Ba<sub>2</sub>Bi<sub>2</sub>O<sub>2</sub>S<sub>3</sub> (C2/m), ε<sub>biax</sub> = -2.25% in the (100) plane, all other strains zero by PBEsol => energy relative to the unstrained cell 8.258 meV/atom, mean in-plane stress, positive in tension -2.607 GPa
Zn5S3SeTe (R3m), +3% biaxial strain in the (10-10) plane by Stillinger-Weber (force field) => energy relative to the unstrained cell 16.63 meV/atom, mean in-plane stress, positive in tension 3.737 GPa
Sn<sub>3</sub>PtS<sub>6</sub>Se<sub>2</sub> (P3m1), +2.4% [11-20] uniaxial strain by rVV10 => energy relative to the unstrained cell 4.135 meV/atom, uniaxial stress, positive in tension 2.268 GPa
SrAl<sub>2</sub>C<sub>2</sub> (P-3m1), ε<sub>biax</sub> = +2.4% in the (0001) plane, all other strains zero by LDA => energy relative to the unstrained cell 15.38 meV/atom, mean in-plane stress, positive in tension 7.189 GPa
HfTiCu (I4mm), -1.5% [100] uniaxial strain by PET-OMat-S (machine-learned potential) => energy relative to the unstrained cell 1.638 meV/atom, uniaxial stress, positive in tension -2.019 GPa
RbSiH<sub>2</sub> (C2), -1% isotropic strain within the (100) plane by r2SCAN => energy relative to the unstrained cell 0.305 meV/atom, mean in-plane stress, positive in tension -0.199 GPa
open-framework Si (Si24), -1% isotropic strain within the (010) plane by PBEsol => energy relative to the unstrained cell 2.387 meV/atom, mean in-plane stress, positive in tension -1.748 GPa
Ag<sub>2</sub>CuSbTe<sub>4</sub> (I-42m), +1% [100] uniaxial strain by HSE06 => energy relative to the unstrained cell 0.253 meV/atom, uniaxial stress, positive in tension 0.265 GPa